At the PBE0 level, monoclinic ZnCdN4F4 (No. 12) (remark: doubtful: it includes the strain energy of another functional's geometry) shows a mixing energy relative to ZnN2F2 and CdN2F2 in the C2/m structure of 7.664 meV/atom.